Simulation summary

r2SCAN+rVV10 on r2SCAN geometries gives one impact of a neutral 5 eV Cl atom on monoclinic-phase HfO$_{2}$(-111) without adsorbates (at normal incidence, lateral offsets 0.80 Å from O (1.2 Å down from the top) and 1.59 Å from Hf (1.2 Å down from the top), surface at 0 K, at F$_{max}$ on the projectile) (remark: not checked against measurements; one trajectory, not a mean) a system potential energy measured from that of the unperturbed target and the free projectile of 2.73 eV. rev-vdW-DF2 on r2SCAN+rVV10 geometries predicts that the reaction Si-Si + HCl → Si-Cl + H-Si of one molecule with one Si-Si bond in silicon-rich hydrogenated amorphous silicon nitride (SiN:H) with 13% H (modelled as Si52N56H16) (at one 2.44 Å bond picked as typical, with the attacked Si bonded to 3 N and 1 Si, and the leaving Si to 3 N and 1 Si at angles of 90°, 114° and 119° to the bond) (remark: the same calculation in r2SCAN+rVV10 missed its lab check on reaction energies; the glass is a bond-switching model) has an E(product) − E(empty glass) − E(free molecule) of 1.65 eV. DFT-r2SCAN gives a Zn atom (bonded to 4 O; 3.04 Å from the defect) at an O vacancy holding two H (charge 0; as two H on metals; the missing O was bonded to 1 In and 3 Zn; nearest metals Zn at 1.8 Å, In at 1.8 Å, Zn at 2.2 Å, Zn at 2.7 Å and In at 3.2 Å) in amorphous In-Zn-O with In:Zn = 1:2 (remark: such values missed their lab check; a learned potential made the glass) a ⁶⁷Zn quadrupolar coupling constant C_Q of 23.3 MHz and an EFG tensor asymmetry of 0.83. r2SCAN+rVV10 gives a C atom (bonded to 3 H and C) of intact adsorbed acetic acid on clean amorphous Al$_{2}$O$_{3}$ (adsorption density 0.90 nm⁻²) (remark: one small patch, and a learned potential made the glass; at best metastable, as a reacted form is lower) a d$_{min}$(C–H) of 1.09 angstrom, a maximum bond distance r$_{max}$(C–H) of 1.10 angstrom, a length of the C–C bond of 1.48 angstrom and a vertical offset Δz from the highest non-H atom of the pre-adsorption surface of 1.8 angstrom. HSE06 (partly with r2SCAN force constants) + T-matrix and Boltzmann transport predicts that Ni at the In position in bixbyite diindium trioxide (S$_{6}$-symmetric In site, charge -1, 2 unpaired electrons, free-carrier scattering excluded, 1×10²⁰ defects cm⁻³) (remark: the same calculation in r2SCAN missed its lab check on dopants that give free carriers; leaves out scattering by the defect's spin or reorientation) has a lattice thermal conductivity at 300 K with defect scattering from the mass difference only of 12.5 W/mK. DFT-HSE06 predicts that a pair made of S at the C position and vanadium at the Si position in 4H-carborundum (P6$_{3}$mc, hexagonal) (most stable geometry for each charge state) (remark: not checked against measurements) has a relaxation volume for q = +2, E$_{F}$ at the VBM of 11.3 Å^3, a defect relaxation volume in charge state +2 at E$_{F}$ = E$_{CBM}$ of 12.0 Å^3, a dE_f/dε_∥ ((001) biaxial strain, tension positive, charge state +2, E$_{F}$ = E$_{VBM}$) of -482 meV/%, a lowest slope of formation energy vs. tensile strain among defect orientations, uniaxial stress along [100], charge +2, Fermi level at the valence band maximum of -192 meV/% and a max ∂E$_{form}$/∂ε for [100] uniaxial stress, tension positive, maximum taken over orientations, charge state q = +2, ε$_{F}$ = VBM of -189 meV/%. HSE06 on r2SCAN+rVV10 geometries gives a substrate-free Hf$_{0.5}$Zr$_{0.5}$O$_{2}$ film with a thickness of 6 cation layers, cut parallel to the (010) plane of the polar Pca21 crystal ((1×2) surface cell, no adsorbates, polar axis along [001], Hf and Zr on alternating planes) (remark: this method missed its lab check; it may have no barrier to the lower form; only metastable; the k-mesh can miss a band edge) an ionisation energy I from bulk E$_{v}$ at the face with higher E$_{vac}$ of 9.29 eV and a bulk-referenced ionization potential on the side with the lower vacuum level of 8.44 eV. RPBE-D3//r2SCAN+rVV10 predicts that SiMe4 adsorbed on α-cristobalite SiO2(101) with 4.9 F per nm² (molecularly adsorbed at 0.61 per nm²) (remark: not checked against measurements) has an electronic adsorption energy ΔE$_{ads}$, exothermic negative of -0.35 eV. DFT-r2SCAN predicts that a pair made of a F vacancy and a H interstitial in cubic calcium difluoride (charge 0, Td symmetry, local vibrational mode: the only one, 3-fold degenerate) (remark: the H fills the vacancy) has a H→D isotope shift of the defect's harmonic vibrational frequency of -272.6 cm⁻¹ and a ratio of harmonic wavenumbers before and after replacing the H atom in the defect with deuterium of 1.399. DFT-PBEsol predicts that B diffusion along the coincidence interface of Rh(111) with N-terminated wurtzite AlN(000-1) (matched at 4:3 surface cells, rotated by 30°, AlN strained by -0.1% and -0.1%) (remark: the same calculation in r2SCAN missed its lab check; an idealized interface) has an activation enthalpy of diffusion in the [-101] direction, including any defect formation enthalpy of 1.23 eV, an activation enthalpy of diffusion in the [1-21] direction, including any defect formation enthalpy of 1.23 eV, an activation energy in the easiest direction minus the bulk value of -1.08 eV and a ΔQ + E$_{seg}$ for the direction of lowest activation energy, with ΔQ = Q$_{gb}$ − Q$_{bulk}$ of -1.33 eV. DFT-r2SCAN gives Ca and Sn co-doped wurtzite GaN (8.33% and 8.33% of cation sites, respectively) (unstressed, one Ga$_{40}$Ca$_{4}$Sn$_{4}$N$_{48}$ SQS, uniform polarity inversion across the flat-layer hexagonal state) (remark: the same calculation in r2SCAN+rVV10 missed its lab check; real films switch at far lower fields) a theoretical intrinsic coercivity from the steepest slope of the polarization-reversal path, forward of 36.1 MV/cm and an E$_{c}$ (intrinsic, max. path slope, backward) of 33.9 MV/cm. RPBE//r2SCAN+rVV10 gives the etch reaction FeF3(s) + 3 Hacac(g) → Fe(acac)3(g) + 3 HF(g) of bulk solid FeF$_{3}$ (R-3c) (remark: only r2SCAN+rVV10 has a lab check's verdict; another spin state is close in energy) an overall energy of reaction per atom etched of 1.08 eV. r2SCAN+rVV10 gives wurtzite-type AlN substituted with magnesium on 18.8% of the cation sites and compensating nitrogen vacancies on 6.25% of the nitrogen sites (σ = 0, Al$_{39}$Mg$_{9}$N$_{45}$ SQS (one configuration), lowest path found for P reversal of 48 f.u., no constraint on the path) a V‡ per cation site of 22.16 Å^3, a c/a ratio at the transition state of 1.581 and a calculated E$_{gap}$ (at the transition state) of 1.3 eV. r2SCAN+rVV10//rev-vdW-DF2 predicts that the reaction 1/2 [Cu(Me-amd)]2(g) → Cu(s) + CH3CHNCH3(g) + HCN(g) + 1/2 H2(g) (Me-amd: N,N'-dimethylacetamidinate) (remark: this method missed its lab check, putting depositions too far uphill) has a reaction Gibbs energy at 200 °C with all gaseous species at partial pressures of 1 bar of -0.30 eV, a reaction Gibbs energy at 300 °C with all gaseous species at partial pressures of 1 bar of -0.61 eV and a reaction Gibbs energy at 400 °C with all gaseous species at partial pressures of 1 bar of -0.93 eV. DFT-r2SCAN predicts that Zn-substituted cubic BN (F-43m) ([Zn] = 1.3×10²¹ cm⁻³, 1.56% of B sites) (neutral dopants on a regular lattice, r2SCAN cell of the dopant-free crystal, SOC off) (remark: not checked against measurements; its carriers are neither clearly free nor bound) has a host-core-aligned shift of the conduction band minimum (CBM) with doping of 0.057 eV, a spectral weight retained by the conduction band edge of 98 %, a Zn-projected weight of the conduction-band edge of 2.2 % and a CBM spin splitting (minority − majority) of 0.006 eV. DFT-r2SCAN predicts that an O atom (bonded to 1 In and 2 Ga; 2.85 Å from the defect) at an O vacancy with one H 2.2 Å away (charge -1; as H on metal; the missing O was bonded to 3 Ga; the metals nearest to the vacant site are Ga at 1.6 Å, Ga at 1.6 Å, Ga at 2.5 Å, Ga at 3.2 Å and Ga at 3.3 Å) in a-In–Ga–Zn–O with cation ratio In:Ga:Zn = 1:3:2 (remark: not checked against measurements; a learned potential made the glass; metals trap two of the electrons, and in HSE06 such forms are almost never as stable as charge +1; without the cell's charged background, about 0.2 eV higher per unit of positive charge; with the core hole its sign may differ) has an initial-state O 1s core-level binding energy shift relative to the O average in the defect-free film of 0.06 eV and an initial-state chemical shift of the O 1s XPS binding energy from the same atom's defect-free value of -0.27 eV.